{"compound": "Pb–Bi pair (neutral atoms, isolated)", "system": "lowest-energy electronic solution found, classical scattering integral over the repulsive part of the pair potential, Bi impact on Pb at rest, energy as E_lab", "method": "scalar-relativistic r²SCAN", "remark": "not checked against measurements", "nuclear stopping cross section (at 201 eV) [eV Å²]": 648, "nuclear stopping cross section (at 603 eV) [eV Å²]": 1310, "nuclear stopping cross section (at 2009 eV) [eV Å²]": 2600, "nuclear stopping cross section (at 6026 eV) [eV Å²]": 4450}
{"compound": "an isolated pair of neutral P and Ni atoms", "system": "lowest electronic state found, classical scattering by the repulsive part of the potential, P striking Ni at rest, by laboratory energy", "method": "scalar-relativistic r²SCAN", "remark": "not checked against measurements", "nuclear stopping cross section (at 153 eV) [eV Å²]": 194, "nuclear stopping cross section (at 458 eV) [eV Å²]": 361, "nuclear stopping cross section (at 1528 eV) [eV Å²]": 617, "nuclear stopping cross section (at 4583 eV) [eV Å²]": 866}
{"compound": "Co–Zr pair (neutral atoms, isolated)", "system": "lowest-energy electronic solution found, classical scattering integral over the repulsive part of the pair potential, Zr impact on Co at rest, energy as E_lab", "method": "scalar-relativistic r²SCAN", "remark": "not checked against measurements", "nuclear stopping cross section (at 255 eV) [eV Å²]": 430, "nuclear stopping cross section (at 764 eV) [eV Å²]": 847, "nuclear stopping cross section (at 2548 eV) [eV Å²]": 1640, "nuclear stopping cross section (at 7644 eV) [eV Å²]": 2590}
{"compound": "La–Tl pair (neutral atoms, isolated)", "system": "lowest-energy electronic solution found, classical scattering integral over the repulsive part of the pair potential, Tl impact on La at rest, energy as E_lab", "method": "scalar-relativistic r²SCAN", "remark": "not checked against measurements", "nuclear stopping cross section (at 247 eV) [eV Å²]": 741, "nuclear stopping cross section (at 741 eV) [eV Å²]": 1430, "nuclear stopping cross section (at 2471 eV) [eV Å²]": 2790, "nuclear stopping cross section (at 7414 eV) [eV Å²]": 4690}
{"compound": "Na–Rh pair (neutral atoms, isolated)", "system": "lowest-energy electronic solution found, classical scattering integral over the repulsive part of the pair potential, Rh impact on Na at rest, energy as E_lab", "method": "scalar-relativistic r²SCAN", "remark": "not checked against measurements", "nuclear stopping cross section (at 548 eV) [eV Å²]": 547, "nuclear stopping cross section (at 1643 eV) [eV Å²]": 972, "nuclear stopping cross section (at 5476 eV) [eV Å²]": 1610, "nuclear stopping cross section (at 16428 eV) [eV Å²]": 2280}
{"compound": "Te–I pair (neutral atoms, isolated)", "system": "lowest-energy electronic solution found, classical scattering integral over the repulsive part of the pair potential, Te impact on I at rest, energy as E_lab", "method": "scalar-relativistic r²SCAN", "remark": "not checked against measurements", "nuclear stopping cross section (at 201 eV) [eV Å²]": 616, "nuclear stopping cross section (at 602 eV) [eV Å²]": 1160, "nuclear stopping cross section (at 2005 eV) [eV Å²]": 2170, "nuclear stopping cross section (at 6016 eV) [eV Å²]": 3450}
{"compound": "Cl–Ar pair (neutral atoms, isolated)", "system": "lowest-energy electronic solution found, classical scattering integral over the repulsive part of the pair potential, Ar impact on Cl at rest, energy as E_lab", "method": "scalar-relativistic r²SCAN", "remark": "not checked against measurements", "nuclear stopping cross section (at 213 eV) [eV Å²]": 364, "nuclear stopping cross section (at 638 eV) [eV Å²]": 631, "nuclear stopping cross section (at 2127 eV) [eV Å²]": 911, "nuclear stopping cross section (at 6381 eV) [eV Å²]": 1180}
{"compound": "an isolated pair of neutral K and Sb atoms", "system": "lowest electronic state found, classical scattering by the repulsive part of the potential, K striking Sb at rest, by laboratory energy", "method": "scalar-relativistic r²SCAN", "remark": "not checked against measurements", "nuclear stopping cross section (at 132 eV) [eV Å²]": 233, "nuclear stopping cross section (at 396 eV) [eV Å²]": 410, "nuclear stopping cross section (at 1321 eV) [eV Å²]": 692, "nuclear stopping cross section (at 3963 eV) [eV Å²]": 1020}
{"compound": "Ca–Pb pair (neutral atoms, isolated)", "system": "lowest-energy electronic solution found, classical scattering integral over the repulsive part of the pair potential, Pb impact on Ca at rest, energy as E_lab", "method": "scalar-relativistic r²SCAN", "remark": "not checked against measurements", "nuclear stopping cross section (at 617 eV) [eV Å²]": 845, "nuclear stopping cross section (at 1851 eV) [eV Å²]": 1530, "nuclear stopping cross section (at 6170 eV) [eV Å²]": 2710, "nuclear stopping cross section (at 18510 eV) [eV Å²]": 4220}
{"compound": "He–Rb pair (neutral atoms, isolated)", "system": "lowest-energy electronic solution found, classical scattering integral over the repulsive part of the pair potential, He impact on Rb at rest, energy as E_lab", "method": "scalar-relativistic r²SCAN", "remark": "not checked against measurements", "nuclear stopping cross section (at 105 eV) [eV Å²]": 15.1, "nuclear stopping cross section (at 314 eV) [eV Å²]": 21.3, "nuclear stopping cross section (at 1047 eV) [eV Å²]": 25.8, "nuclear stopping cross section (at 3140 eV) [eV Å²]": 26.8}
{"compound": "an isolated pair of neutral Ne and Pt atoms", "system": "lowest electronic state found, classical scattering by the repulsive part of the potential, Ne striking Pt at rest, by laboratory energy", "method": "scalar-relativistic r²SCAN", "remark": "not checked against measurements", "nuclear stopping cross section (at 110 eV) [eV Å²]": 63.9, "nuclear stopping cross section (at 331 eV) [eV Å²]": 118, "nuclear stopping cross section (at 1103 eV) [eV Å²]": 204, "nuclear stopping cross section (at 3310 eV) [eV Å²]": 304}
{"compound": "Se–Bi pair (neutral atoms, isolated)", "system": "lowest-energy electronic solution found, classical scattering integral over the repulsive part of the pair potential, Bi impact on Se at rest, energy as E_lab", "method": "scalar-relativistic r²SCAN", "remark": "not checked against measurements", "nuclear stopping cross section (at 365 eV) [eV Å²]": 771, "nuclear stopping cross section (at 1094 eV) [eV Å²]": 1480, "nuclear stopping cross section (at 3646 eV) [eV Å²]": 2820, "nuclear stopping cross section (at 10939 eV) [eV Å²]": 4610}
{"compound": "Cu–Sn pair (neutral atoms, isolated)", "system": "lowest-energy electronic solution found, classical scattering integral over the repulsive part of the pair potential, Cu impact on Sn at rest, energy as E_lab", "method": "scalar-relativistic r²SCAN", "remark": "not checked against measurements", "nuclear stopping cross section (at 154 eV) [eV Å²]": 303, "nuclear stopping cross section (at 461 eV) [eV Å²]": 587, "nuclear stopping cross section (at 1535 eV) [eV Å²]": 1060, "nuclear stopping cross section (at 4606 eV) [eV Å²]": 1700}
{"compound": "Si–Zr pair (neutral atoms, isolated)", "system": "lowest-energy electronic solution found, classical scattering integral over the repulsive part of the pair potential, Si impact on Zr at rest, energy as E_lab", "method": "scalar-relativistic r²SCAN", "remark": "not checked against measurements", "nuclear stopping cross section (at 131 eV) [eV Å²]": 182, "nuclear stopping cross section (at 392 eV) [eV Å²]": 320, "nuclear stopping cross section (at 1308 eV) [eV Å²]": 509, "nuclear stopping cross section (at 3924 eV) [eV Å²]": 723}
{"compound": "Mn–Ba pair (neutral atoms, isolated)", "system": "lowest-energy electronic solution found, classical scattering integral over the repulsive part of the pair potential, Mn impact on Ba at rest, energy as E_lab", "method": "scalar-relativistic r²SCAN", "remark": "not checked against measurements", "nuclear stopping cross section (at 140 eV) [eV Å²]": 246, "nuclear stopping cross section (at 420 eV) [eV Å²]": 469, "nuclear stopping cross section (at 1400 eV) [eV Å²]": 859, "nuclear stopping cross section (at 4200 eV) [eV Å²]": 1360}
{"compound": "Na–Zn pair (neutral atoms, isolated)", "system": "lowest-energy electronic solution found, classical scattering integral over the repulsive part of the pair potential, Zn impact on Na at rest, energy as E_lab", "method": "scalar-relativistic r²SCAN", "remark": "not checked against measurements", "nuclear stopping cross section (at 384 eV) [eV Å²]": 412, "nuclear stopping cross section (at 1153 eV) [eV Å²]": 728, "nuclear stopping cross section (at 3844 eV) [eV Å²]": 1140, "nuclear stopping cross section (at 11532 eV) [eV Å²]": 1570}
{"compound": "an isolated pair of neutral Cl and Sc atoms", "system": "lowest electronic state found, classical scattering by the repulsive part of the potential, Sc striking Cl at rest, by laboratory energy", "method": "scalar-relativistic r²SCAN", "remark": "not checked against measurements", "nuclear stopping cross section (at 227 eV) [eV Å²]": 378, "nuclear stopping cross section (at 680 eV) [eV Å²]": 660, "nuclear stopping cross section (at 2268 eV) [eV Å²]": 1020, "nuclear stopping cross section (at 6804 eV) [eV Å²]": 1340}
{"compound": "Mn–Ge pair (neutral atoms, isolated)", "system": "lowest-energy electronic solution found, classical scattering integral over the repulsive part of the pair potential, Ge impact on Mn at rest, energy as E_lab", "method": "scalar-relativistic r²SCAN", "remark": "not checked against measurements", "nuclear stopping cross section (at 232 eV) [eV Å²]": 415, "nuclear stopping cross section (at 697 eV) [eV Å²]": 765, "nuclear stopping cross section (at 2322 eV) [eV Å²]": 1310, "nuclear stopping cross section (at 6966 eV) [eV Å²]": 2010}
{"compound": "Sr–Hg pair (neutral atoms, isolated)", "system": "lowest-energy electronic solution found, classical scattering integral over the repulsive part of the pair potential, Sr impact on Hg at rest, energy as E_lab", "method": "scalar-relativistic r²SCAN", "remark": "not checked against measurements", "nuclear stopping cross section (at 144 eV) [eV Å²]": 330, "nuclear stopping cross section (at 431 eV) [eV Å²]": 631, "nuclear stopping cross section (at 1437 eV) [eV Å²]": 1210, "nuclear stopping cross section (at 4310 eV) [eV Å²]": 1990}
{"compound": "Fe–Os pair (neutral atoms, isolated)", "system": "lowest-energy electronic solution found, classical scattering integral over the repulsive part of the pair potential, Os impact on Fe at rest, energy as E_lab", "method": "scalar-relativistic r²SCAN", "remark": "not checked against measurements", "nuclear stopping cross section (at 441 eV) [eV Å²]": 606, "nuclear stopping cross section (at 1322 eV) [eV Å²]": 1220, "nuclear stopping cross section (at 4406 eV) [eV Å²]": 2400, "nuclear stopping cross section (at 13219 eV) [eV Å²]": 4030}
{"compound": "C–Os pair (neutral atoms, isolated)", "system": "lowest-energy electronic solution found, classical scattering integral over the repulsive part of the pair potential, Os impact on C at rest, energy as E_lab", "method": "scalar-relativistic r²SCAN", "remark": "not checked against measurements", "nuclear stopping cross section (at 1684 eV) [eV Å²]": 479, "nuclear stopping cross section (at 5051 eV) [eV Å²]": 896, "nuclear stopping cross section (at 16838 eV) [eV Å²]": 1510, "nuclear stopping cross section (at 50514 eV) [eV Å²]": 2120}
{"compound": "Li–B pair (neutral atoms, isolated)", "system": "lowest-energy electronic solution found, classical scattering integral over the repulsive part of the pair potential, B impact on Li at rest, energy as E_lab", "method": "scalar-relativistic r²SCAN", "remark": "not checked against measurements", "nuclear stopping cross section (at 256 eV) [eV Å²]": 88.4, "nuclear stopping cross section (at 767 eV) [eV Å²]": 110, "nuclear stopping cross section (at 2558 eV) [eV Å²]": 105, "nuclear stopping cross section (at 7673 eV) [eV Å²]": 76.2}
{"compound": "Be–Ir pair (neutral atoms, isolated)", "system": "lowest-energy electronic solution found, classical scattering integral over the repulsive part of the pair potential, Be impact on Ir at rest, energy as E_lab", "method": "scalar-relativistic r²SCAN", "remark": "not checked against measurements", "nuclear stopping cross section (at 105 eV) [eV Å²]": 21.0, "nuclear stopping cross section (at 314 eV) [eV Å²]": 36.0, "nuclear stopping cross section (at 1047 eV) [eV Å²]": 56.9, "nuclear stopping cross section (at 3141 eV) [eV Å²]": 75.8}
{"compound": "Ne–Zr pair (neutral atoms, isolated)", "system": "lowest-energy electronic solution found, classical scattering integral over the repulsive part of the pair potential, Zr impact on Ne at rest, energy as E_lab", "method": "scalar-relativistic r²SCAN", "remark": "not checked against measurements", "nuclear stopping cross section (at 552 eV) [eV Å²]": 506, "nuclear stopping cross section (at 1656 eV) [eV Å²]": 872, "nuclear stopping cross section (at 5521 eV) [eV Å²]": 1470, "nuclear stopping cross section (at 16562 eV) [eV Å²]": 2000}
{"compound": "B–F pair (neutral atoms, isolated)", "system": "lowest-energy electronic solution found, classical scattering integral over the repulsive part of the pair potential, B impact on F at rest, energy as E_lab", "method": "scalar-relativistic r²SCAN", "remark": "not checked against measurements", "nuclear stopping cross section (at 157 eV) [eV Å²]": 83.1, "nuclear stopping cross section (at 471 eV) [eV Å²]": 135, "nuclear stopping cross section (at 1569 eV) [eV Å²]": 158, "nuclear stopping cross section (at 4707 eV) [eV Å²]": 154}
{"compound": "Cl–Ir pair (neutral atoms, isolated)", "system": "lowest-energy electronic solution found, classical scattering integral over the repulsive part of the pair potential, Ir impact on Cl at rest, energy as E_lab", "method": "scalar-relativistic r²SCAN", "remark": "not checked against measurements", "nuclear stopping cross section (at 642 eV) [eV Å²]": 677, "nuclear stopping cross section (at 1927 eV) [eV Å²]": 1310, "nuclear stopping cross section (at 6422 eV) [eV Å²]": 2380, "nuclear stopping cross section (at 19267 eV) [eV Å²]": 3680}
{"compound": "an isolated pair of neutral Br and Sr atoms", "system": "lowest electronic state found, classical scattering by the repulsive part of the potential, Sr striking Br at rest, by laboratory energy", "method": "scalar-relativistic r²SCAN", "remark": "not checked against measurements", "nuclear stopping cross section (at 210 eV) [eV Å²]": 522, "nuclear stopping cross section (at 629 eV) [eV Å²]": 924, "nuclear stopping cross section (at 2097 eV) [eV Å²]": 1580, "nuclear stopping cross section (at 6290 eV) [eV Å²]": 2510}
{"compound": "Ne–Mn pair (neutral atoms, isolated)", "system": "lowest-energy electronic solution found, classical scattering integral over the repulsive part of the pair potential, Ne impact on Mn at rest, energy as E_lab", "method": "scalar-relativistic r²SCAN", "remark": "not checked against measurements", "nuclear stopping cross section (at 137 eV) [eV Å²]": 139, "nuclear stopping cross section (at 410 eV) [eV Å²]": 222, "nuclear stopping cross section (at 1367 eV) [eV Å²]": 353, "nuclear stopping cross section (at 4102 eV) [eV Å²]": 477}
{"compound": "Na–Mn pair (neutral atoms, isolated)", "system": "lowest-energy electronic solution found, classical scattering integral over the repulsive part of the pair potential, Na impact on Mn at rest, energy as E_lab", "method": "scalar-relativistic r²SCAN", "remark": "not checked against measurements", "nuclear stopping cross section (at 142 eV) [eV Å²]": 165, "nuclear stopping cross section (at 426 eV) [eV Å²]": 268, "nuclear stopping cross section (at 1418 eV) [eV Å²]": 412, "nuclear stopping cross section (at 4255 eV) [eV Å²]": 564}
{"compound": "an isolated pair of neutral Fe and Cd atoms", "system": "lowest electronic state found, classical scattering by the repulsive part of the potential, Cd striking Fe at rest, by laboratory energy", "method": "scalar-relativistic r²SCAN", "remark": "not checked against measurements", "nuclear stopping cross section (at 301 eV) [eV Å²]": 575, "nuclear stopping cross section (at 904 eV) [eV Å²]": 1050, "nuclear stopping cross section (at 3013 eV) [eV Å²]": 1890, "nuclear stopping cross section (at 9039 eV) [eV Å²]": 3060}
{"compound": "an isolated pair of neutral Co and La atoms", "system": "lowest electronic state found, classical scattering by the repulsive part of the potential, La striking Co at rest, by laboratory energy", "method": "scalar-relativistic r²SCAN", "remark": "not checked against measurements", "nuclear stopping cross section (at 336 eV) [eV Å²]": 554, "nuclear stopping cross section (at 1007 eV) [eV Å²]": 1110, "nuclear stopping cross section (at 3357 eV) [eV Å²]": 2140, "nuclear stopping cross section (at 10071 eV) [eV Å²]": 3440}
{"compound": "Sr–Tc pair (neutral atoms, isolated)", "system": "lowest-energy electronic solution found, classical scattering integral over the repulsive part of the pair potential, Sr impact on Tc at rest, energy as E_lab", "method": "scalar-relativistic r²SCAN", "remark": "not checked against measurements", "nuclear stopping cross section (at 189 eV) [eV Å²]": 441, "nuclear stopping cross section (at 568 eV) [eV Å²]": 859, "nuclear stopping cross section (at 1895 eV) [eV Å²]": 1590, "nuclear stopping cross section (at 5685 eV) [eV Å²]": 2480}